LDA gives Y-substituted wurtzite AlN (16.7% cation-site substitution) (no applied stress, one quasirandom Al40Y8N48 supercell, single-domain homogeneous reversal by way of the h-BN-type structure) a ferroelectric polarization P_s along c, half of the total reversal 2P_s of 120.6 μC cm⁻². r²SCAN+rVV10 gives Ga-substituted wurtzite Al0.75Sc0.25N (8.33% cation-site substitution) ((0001) thin film, in-plane biaxial strain -2%, one Al32Sc12Ga4N48 quasirandom supercell, homogeneous ferroelectric switching along the path through the planar h-BN-like configuration) a ferroelectric polarization P_s along c, half of the total reversal 2P_s of 129.6 μC cm⁻², a mean distance moved by the anions relative to the cations of 1.221 Å and a mean effective charge of an anion over its switching displacement of -2.93 e. LDA predicts that wurtzite Al0.67Sc0.33N with Zn on 6.25% of the cation sites and compensating vacancies on 2.08% of the N sites (stress-free, one quasi-random Al29Sc16Zn3N47 cell, uniform polarization reversal through the layered hexagonal structure) has a ferroelectric polarization P_s along c, half of the total reversal 2P_s of 104.5 μC cm⁻². r2SCAN gives B-substituted wurtzite AlN (4.17% cation-site substitution) ((0001) thin film, in-plane biaxial strain -3%, one Al46B2N48 quasirandom supercell, homogeneous ferroelectric switching along the path through the planar h-BN-like configuration) a ferroelectric polarization P_s along c, half of the total reversal 2P_s of 151.3 μC cm⁻². r²SCAN+rVV10 gives wurtzite AlN alloyed with Zn at 2.08% of the metal sites and O at 2.08% of the non-metal sites (no applied stress, one quasirandom Al47ZnN47O supercell, single-domain homogeneous reversal by way of the h-BN-type structure) a ferroelectric polarization P_s along c, half of the total reversal 2P_s of 134.1 μC cm⁻², a mean distance moved by the anions relative to the cations of 1.181 Å and a mean effective charge of an anion over its switching displacement of -2.95 e. LDA gives w-GaN:Sc with Sc at 41.7% of cation sites, filling adjacent (0001) cation layers successively (Ga28Sc20N48 cell at zero stress, uniform ferroelectric switching through the h-BN-like structure) a ferroelectric polarization P_s along c, half of the total reversal 2P_s of 119.9 μC cm⁻². LDA predicts that o-ZrO2 (Pca2₁, polar) (+3% biaxially strained (001) film, homogeneous polarization reversal along the T-phase path) (remark: not checked against measurements; the tetragonal structure is no minimum here, so the path may pass by others) has a ferroelectric polarization P_s along c, half of the total reversal 2P_s of 46.2 μC cm⁻². LDA predicts that wurtzite GaN alloyed with Zn at 4.17% of the metal sites and O at 4.17% of the non-metal sites (no applied stress, one quasirandom Ga46Zn2N46O2 supercell, single-domain homogeneous reversal by way of the h-BN-type structure) has a ferroelectric polarization P_s along c, half of the total reversal 2P_s of 134.3 μC cm⁻². LDA gives wurtzite AlN with Sc on 33.3% of the cation sites ((0001) film at +2% biaxial strain, one quasi-random Al32Sc16N48 cell, uniform polarization reversal through the layered hexagonal structure) a ferroelectric polarization P_s along c, half of the total reversal 2P_s of 89.6 μC cm⁻². r2SCAN gives wurtzite GaN with Sc on 25% of the cation sites, with the dopants confined to every second basal plane (stress-free, Ga36Sc12N48 cell, uniform polarization reversal through the layered hexagonal structure) a ferroelectric polarization P_s along c, half of the total reversal 2P_s of 121.8 μC cm⁻². LDA predicts that layer-ordered wurtzite AlN with B on 8.33% of cation sites, all in every second (0001) cation layer (Al44B4N48 cell at zero stress, uniform ferroelectric switching through the h-BN-like structure) has a ferroelectric polarization P_s along c, half of the total reversal 2P_s of 140.2 μC cm⁻². PBEsol predicts that wurtzite AlN with Gd on 16.7% of the cation sites ((0001) film at +1% biaxial strain, one quasi-random Al40Gd8N48 cell, uniform polarization reversal through the layered hexagonal structure) has a ferroelectric polarization P_s along c, half of the total reversal 2P_s of 114.9 μC cm⁻².